Calculated properties

Compound	Space group	Theory	Result
Rh₂CrTi	Fm3̄m, cubic	DFT (PBE)	density 8.72 g/cm³; energy above competing phases 170 meV/atom; cohesive energy 5.59 eV/atom; states at Fermi level 0.82 per eV per atom
TaInS₂	P6₃/mmc, hexagonal	r2SCAN meta-GGA	density 7.13 g/cm³; energy above competing phases -31 meV/atom; cohesive energy 5.07 eV/atom; states at Fermi level 0.35 per eV per atom
Ca₆As	R3̄m, rhombohedral	r2SCAN meta-GGA	density 1.80 g/cm³; energy above competing phases 99 meV/atom; cohesive energy 2.60 eV/atom; states at Fermi level 0.38 per eV per atom
O3-type TiNaS₂	-	r2SCAN meta-GGA	density 3.05 g/cm³; energy above competing phases -39 meV/atom; cohesive energy 4.52 eV/atom; states at Fermi level 0.26 per eV per atom
Ca2Pb	P63/mmc	r2SCAN meta-GGA	density 5.15 g/cm³; energy above competing phases 21 meV/atom; cohesive energy 3.02 eV/atom; states at Fermi level 0.10 per eV per atom
Hf₃Rb₄Se₁₄	C2/c, monoclinic	r2SCAN+rVV10	density 5.17 g/cm³; cohesive energy 4.07 eV/atom
BiSnPbBa	Pmmm, orthorhombic	r2SCAN+rVV10	density 8.68 g/cm³; energy above competing phases 90 meV/atom; cohesive energy 3.32 eV/atom; states at Fermi level 0.61 per eV per atom
In₃AsTe₂Br₂	P3m1, trigonal	r2SCAN+rVV10	density 5.02 g/cm³; energy above competing phases 28 meV/atom; cohesive energy 2.95 eV/atom
Al₃AuMg₂	P6₃/mmc, hexagonal	DFT (PBEsol)	density 5.10 g/cm³; states at Fermi level 0.27 per eV per atom
Mg₅SrAs₄	P2/m, monoclinic	r2SCAN+rVV10	density 3.50 g/cm³; energy above competing phases 23 meV/atom; cohesive energy 3.27 eV/atom
W₂HgAsS₃	P6̄m2, hexagonal	r2SCAN meta-GGA	density 6.18 g/cm³; energy above competing phases 66 meV/atom; cohesive energy 4.55 eV/atom
ordered PtSe₀.₅S₁.₅	R3̄m, rhombohedral	r2SCAN+rVV10	density 7.60 g/cm³; energy above competing phases 12 meV/atom; cohesive energy 4.46 eV/atom
PbPdRhSc	I4̄m2, tetragonal	DFT (PBEsol)	density 11.14 g/cm³; states at Fermi level 0.50 per eV per atom
FeTlLi₂F₆	R3̄, rhombohedral	r2SCAN+U	density 4.78 g/cm³; energy above competing phases 55 meV/atom
chalcopyrite-type BeSiP₂	-	r2SCAN meta-GGA	density 2.46 g/cm³; energy above competing phases -153 meV/atom; cohesive energy 4.26 eV/atom
CdK₂Cs₂P₂	R3̄m, rhombohedral	r2SCAN+rVV10	density 3.09 g/cm³; energy above competing phases 28 meV/atom; cohesive energy 2.13 eV/atom